Simulation summary

According to PBEsol, ordered ScTa0.5Nb0.5O4 in Immm has a mean atomic volume of 12 Å^3/atom.

According to r2SCAN, ordered Na0.5Li0.5H2OCl in Cmcm has a mean atomic volume of 12 Å^3/atom.

According to SevenNet-0+D3(BJ) (machine-learned potential), ordered BiSbSe1.5Te1.5 in Cm has a mean atomic volume of 30 Å^3/atom.

At the MACE-MPA-0 (machine-learned potential) level, ordered In0.8Ga0.2Sb in R3m shows a mean atomic volume of 35 Å^3/atom.